Calculated properties

CaMn7O12 (space group Im-3) by r2SCAN+U => EFG tensor eigenvalue V$_{zz}$ for Ca 0.00 ×10²¹ V/m², EFG tensor eigenvalue V$_{zz}$ for O -7.85 ×10²¹ V/m², EFG asymmetry (O) 0.59, O quadrupolar coupling constant C$_{Q}$ (absolute value) 4.86 MHz, maximum oxygen nuclear quadrupole resonance (NQR) frequency 1.38 MHz
Rh$_{4}$Sb$_{3}$Sr$_{2}$Zn (space group #115) by r²SCAN => EFG tensor eigenvalue V$_{zz}$ for Sr 0.95 ×10²¹ V/m², EFG asymmetry (Sr) 0.87, Sr quadrupolar coupling constant C$_{Q}$ (absolute value) 6.98 MHz, maximum strontium nuclear quadrupole resonance (NQR) frequency 1.09 MHz, EFG tensor eigenvalue V$_{zz}$ for Zn 2.16 ×10²¹ V/m², EFG asymmetry (Zn) 0.00
Ba$_{2}$NiO$_{6}$Pu (space group #225) by r2SCAN+U => EFG tensor eigenvalue V$_{zz}$ for Ba 0.97 ×10²¹ V/m², EFG asymmetry (Ba) 0.00, Ba quadrupolar coupling constant C$_{Q}$ (absolute value) 5.53 MHz, maximum barium nuclear quadrupole resonance (NQR) frequency 2.77 MHz, EFG tensor eigenvalue V$_{zz}$ for Ni 0.20 ×10²¹ V/m², EFG asymmetry (Ni) 0.00
C$_{3}$N$_{4}$OZr$_{8}$ (space group #166) by r²SCAN => EFG tensor eigenvalue V$_{zz}$ for C -0.20 ×10²¹ V/m², EFG asymmetry (C) 0.67, EFG tensor eigenvalue V$_{zz}$ for O 0.72 ×10²¹ V/m², EFG asymmetry (O) 0.00, O quadrupolar coupling constant C$_{Q}$ (absolute value) 0.443 MHz, maximum oxygen nuclear quadrupole resonance (NQR) frequency 0.133 MHz
Fe$_{4}$Rh (space group #87) by r²SCAN => EFG tensor eigenvalue V$_{zz}$ for Fe 0.74 ×10²¹ V/m², EFG asymmetry (Fe) 0.03, EFG tensor eigenvalue V$_{zz}$ for Rh 1.28 ×10²¹ V/m², EFG asymmetry (Rh) 0.00
RbAuCl4 (space group C2/c) by r2SCAN+rVV10 => EFG tensor eigenvalue V$_{zz}$ for Rb 1.81 ×10²¹ V/m², EFG asymmetry (Rb) 0.42, Rb quadrupolar coupling constant C$_{Q}$ (absolute value) 5.83 MHz, maximum rubidium nuclear quadrupole resonance (NQR) frequency 3.00 MHz
Fe$_{3}$Sc$_{2}$W (space group #194) by r²SCAN => EFG tensor eigenvalue V$_{zz}$ for Fe -4.04 ×10²¹ V/m², EFG asymmetry (Fe) 0.02
C$_{2}$FY$_{2}$ (space group #15) by r²SCAN => EFG tensor eigenvalue V$_{zz}$ for Y -6.09 ×10²¹ V/m², EFG asymmetry (Y) 0.87, EFG tensor eigenvalue V$_{zz}$ for C -2.97 ×10²¹ V/m², EFG asymmetry (C) 0.53, EFG tensor eigenvalue V$_{zz}$ for F -3.90 ×10²¹ V/m², EFG asymmetry (F) 0.32
BiPo$_{2}$Tl (space group #166) by r2SCAN+rVV10 => EFG tensor eigenvalue V$_{zz}$ for Po -1.46 ×10²¹ V/m², EFG asymmetry (Po) 0.00
scheelite-type O$_{4}$RbTc (space group #88) by r²SCAN => EFG tensor eigenvalue V$_{zz}$ for Rb -1.65 ×10²¹ V/m², EFG asymmetry (Rb) 0.00, Rb quadrupolar coupling constant C$_{Q}$ (absolute value) 5.32 MHz, maximum rubidium nuclear quadrupole resonance (NQR) frequency 2.66 MHz, EFG tensor eigenvalue V$_{zz}$ for Tc 1.10 ×10²¹ V/m², EFG asymmetry (Tc) 0.00
Rb$_{3}$S$_{3}$Sc (space group #12) by r2SCAN+rVV10 => EFG tensor eigenvalue V$_{zz}$ for Sc 3.63 ×10²¹ V/m², EFG asymmetry (Sc) 0.14, Sc quadrupolar coupling constant C$_{Q}$ (absolute value) 19.3 MHz, maximum scandium nuclear quadrupole resonance (NQR) frequency 4.13 MHz
FeSe$_{5}$V$_{2}$ (space group #63) by r2SCAN+rVV10 => EFG tensor eigenvalue V$_{zz}$ for Fe 5.60 ×10²¹ V/m², EFG asymmetry (Fe) 0.21, EFG tensor eigenvalue V$_{zz}$ for V -2.34 ×10²¹ V/m², EFG asymmetry (V) 0.24, V quadrupolar coupling constant C$_{Q}$ (absolute value) 2.94 MHz, maximum vanadium nuclear quadrupole resonance (NQR) frequency 0.627 MHz
Ba4B8TeO19 (space group Cc) by r²SCAN => EFG tensor eigenvalue V$_{zz}$ for Te 9.38 ×10²¹ V/m², EFG asymmetry (Te) 0.38
(CH$_{6}$N$_{3}$)(BF$_{4}$) (space group #160) by r2SCAN+rVV10 => EFG tensor eigenvalue V$_{zz}$ for C 2.69 ×10²¹ V/m², EFG asymmetry (C) 0.00, EFG tensor eigenvalue V$_{zz}$ for H 3.48 ×10²¹ V/m², EFG asymmetry (H) 0.19, H quadrupolar coupling constant C$_{Q}$ (absolute value) 0.240 MHz, maximum hydrogen nuclear quadrupole resonance (NQR) frequency 0.192 MHz
K$_{7}$(P$_{6}$O$_{18}$)(NO$_{3}$)·H$_{2}$O (space group #1) by r²SCAN => EFG tensor eigenvalue V$_{zz}$ for N 0.30 ×10²¹ V/m², EFG asymmetry (N) 0.91, N quadrupolar coupling constant C$_{Q}$ (absolute value) 0.151 MHz, maximum nitrogen nuclear quadrupole resonance (NQR) frequency 0.147 MHz
La2Ni3InGe4 (space group P-4m2) by r²SCAN => EFG tensor eigenvalue V$_{zz}$ for La 5.24 ×10²¹ V/m², EFG asymmetry (La) 0.62, La quadrupolar coupling constant C$_{Q}$ (absolute value) 26.1 MHz, maximum lanthanum nuclear quadrupole resonance (NQR) frequency 5.37 MHz, EFG tensor eigenvalue V$_{zz}$ for In -5.03 ×10²¹ V/m², EFG asymmetry (In) 0.00
C$_{13}$H$_{19}$ClO$_{3}$ (space group #4) by r2SCAN+rVV10 => EFG tensor eigenvalue V$_{zz}$ for Cl 34.4 ×10²¹ V/m², EFG asymmetry (Cl) 0.03, Cl quadrupolar coupling constant C$_{Q}$ (absolute value) 67.9 MHz, maximum chlorine nuclear quadrupole resonance (NQR) frequency 33.9 MHz
Bi$_{4}$GeSTe$_{6}$ (space group #164) by r2SCAN+rVV10 => EFG tensor eigenvalue V$_{zz}$ for Ge 0.62 ×10²¹ V/m², EFG asymmetry (Ge) 0.00, Ge quadrupolar coupling constant C$_{Q}$ (absolute value) 2.93 MHz, maximum germanium nuclear quadrupole resonance (NQR) frequency 0.488 MHz, EFG tensor eigenvalue V$_{zz}$ for S -0.34 ×10²¹ V/m², EFG asymmetry (S) 0.00
FeHf$_{4}$P (space group #124) by r²SCAN => EFG tensor eigenvalue V$_{zz}$ for Hf 7.03 ×10²¹ V/m², EFG asymmetry (Hf) 0.70, Hf quadrupolar coupling constant C$_{Q}$ (absolute value) 573 MHz, maximum hafnium nuclear quadrupole resonance (NQR) frequency 116 MHz, EFG tensor eigenvalue V$_{zz}$ for Fe -3.04 ×10²¹ V/m², EFG asymmetry (Fe) 0.00
CaMgPt (space group #189) by r²SCAN => EFG tensor eigenvalue V$_{zz}$ for Ca -1.18 ×10²¹ V/m², EFG asymmetry (Ca) 0.17, Ca quadrupolar coupling constant C$_{Q}$ (absolute value) 1.17 MHz, maximum calcium nuclear quadrupole resonance (NQR) frequency 0.249 MHz, EFG tensor eigenvalue V$_{zz}$ for Mg -0.72 ×10²¹ V/m², EFG asymmetry (Mg) 0.55
GaPd$_{6}$Sc$_{5}$ (space group #71) by r²SCAN => EFG tensor eigenvalue V$_{zz}$ for Ga 1.36 ×10²¹ V/m², EFG asymmetry (Ga) 0.54, Ga quadrupolar coupling constant C$_{Q}$ (absolute value) 5.63 MHz, maximum gallium nuclear quadrupole resonance (NQR) frequency 2.95 MHz
KAsClF3 (space group P-1) by r²SCAN => EFG tensor eigenvalue V$_{zz}$ for K -0.69 ×10²¹ V/m², EFG asymmetry (K) 0.95, K quadrupolar coupling constant C$_{Q}$ (absolute value) 1.01 MHz, maximum potassium nuclear quadrupole resonance (NQR) frequency 0.575 MHz, EFG tensor eigenvalue V$_{zz}$ for As -23.6 ×10²¹ V/m², EFG asymmetry (As) 0.12
Cl$_{5}$K$_{2}$Sc (space group #62) by r2SCAN+rVV10 => EFG tensor eigenvalue V$_{zz}$ for Sc -1.18 ×10²¹ V/m², EFG asymmetry (Sc) 0.56, Sc quadrupolar coupling constant C$_{Q}$ (absolute value) 6.26 MHz, maximum scandium nuclear quadrupole resonance (NQR) frequency 1.30 MHz
Ni$_{2}$RuTa (space group #123) by r²SCAN => EFG tensor eigenvalue V$_{zz}$ for Ta 2.84 ×10²¹ V/m², EFG asymmetry (Ta) 0.00, Ta quadrupolar coupling constant C$_{Q}$ (absolute value) 218 MHz, maximum tantalum nuclear quadrupole resonance (NQR) frequency 46.7 MHz, EFG tensor eigenvalue V$_{zz}$ for Ni 2.46 ×10²¹ V/m², EFG asymmetry (Ni) 0.10
TaFe2Rh (space group P4/mmm) by r²SCAN => EFG tensor eigenvalue V$_{zz}$ for Rh -5.33 ×10²¹ V/m², EFG asymmetry (Rh) 0.00
CoInY$_{4}$ (space group #15) by r²SCAN => EFG tensor eigenvalue V$_{zz}$ for Co 1.23 ×10²¹ V/m², EFG asymmetry (Co) 0.79, Co quadrupolar coupling constant C$_{Q}$ (absolute value) 12.5 MHz, maximum cobalt nuclear quadrupole resonance (NQR) frequency 2.50 MHz, EFG tensor eigenvalue V$_{zz}$ for In 10.0 ×10²¹ V/m², EFG asymmetry (In) 0.76
Au3VTe4 (space group P-43m) by r2SCAN+rVV10 => EFG tensor eigenvalue V$_{zz}$ for V 0.00 ×10²¹ V/m², EFG tensor eigenvalue V$_{zz}$ for Te -11.0 ×10²¹ V/m², EFG asymmetry (Te) 0.00
BMgRu (space group #63) by r²SCAN => EFG tensor eigenvalue V$_{zz}$ for Mg -1.45 ×10²¹ V/m², EFG asymmetry (Mg) 0.70, Mg quadrupolar coupling constant C$_{Q}$ (absolute value) 6.99 MHz, maximum magnesium nuclear quadrupole resonance (NQR) frequency 1.94 MHz, EFG tensor eigenvalue V$_{zz}$ for Ru -4.67 ×10²¹ V/m², EFG asymmetry (Ru) 0.06
Ca3GeCl8 (space group R-3m) by r2SCAN+rVV10 => EFG tensor eigenvalue V$_{zz}$ for Ca 1.55 ×10²¹ V/m², EFG asymmetry (Ca) 0.05, Ca quadrupolar coupling constant C$_{Q}$ (absolute value) 1.53 MHz, maximum calcium nuclear quadrupole resonance (NQR) frequency 0.327 MHz, EFG tensor eigenvalue V$_{zz}$ for Ge 1.57 ×10²¹ V/m², EFG asymmetry (Ge) 0.00
HfLiNpS$_{4}$ (space group #74) by r²SCAN => EFG tensor eigenvalue V$_{zz}$ for Li 0.02 ×10²¹ V/m², EFG tensor eigenvalue V$_{zz}$ for Hf -9.08 ×10²¹ V/m², EFG asymmetry (Hf) 0.18, Hf quadrupolar coupling constant C$_{Q}$ (absolute value) 740 MHz, maximum hafnium nuclear quadrupole resonance (NQR) frequency 158 MHz
PrZr3F15 (space group R3m) by r²SCAN => EFG tensor eigenvalue V$_{zz}$ for Zr 9.59 ×10²¹ V/m², EFG asymmetry (Zr) 0.88, Zr quadrupolar coupling constant C$_{Q}$ (absolute value) 40.8 MHz, maximum zirconium nuclear quadrupole resonance (NQR) frequency 11.0 MHz
O$_{11}$P$_{4}$Sn (space group #64) by r²SCAN => EFG tensor eigenvalue V$_{zz}$ for Sn -10.9 ×10²¹ V/m², EFG asymmetry (Sn) 0.07